{"formula": "TiI₃(ads) on TiSi₂(021) (C49 structure, Si termination, a < c < b)", "xc": "r²SCAN+rVV10//rev-vdW-DF2", "remark": "the same calculation in rev-vdW-DF2 missed its lab check", "adsorbate binding energy (negative = attractive) [eV]": -2.84, "formation energy w.r.t. Ti(s) + HI(g) + H₂(g) [eV]": -5.67}
{"formula": "BH₃(ads) on Ni(111)", "xc": "optB88-vdW//rev-vdW-DF2", "remark": "the same calculation in rev-vdW-DF2 missed its lab check", "adsorbate binding energy (negative = attractive) [eV]": -2.11}
{"formula": "Y_Al substitutional defect at the 180° DW on (101̄0) in wz-AlN", "case": "the zigzag inversion boundary IDB*, charge 0, one defect per 185 Å² of wall", "xc": "r²SCAN+rVV10", "shortest bond length of Y at its most favorable position at the domain wall [Å]": 2.15, "Bader partial charge of the yttrium atom at its most favorable site at the domain wall [e]": 1.98, "d_min(Y) in the preferred domain [Å]": 2.16, "AIM charge of Y (Bader partitioning) in the domain of lowest energy [e]": 1.96}
{"formula": "α-AlF3(11-20)", "case": "reaction Al* + 3 F* + 2 Sn(acac)2(g) → Al vacancy + AlF(acac)2(g) + 2 SnF(acac)(g) at a top Al atom (originally bonded to 5 F), 1.39 nm² cell", "xc": "r²SCAN+rVV10", "remark": "this method missed its lab check on which materials etch", "overall reaction energy per removed atom [eV]": 2.71}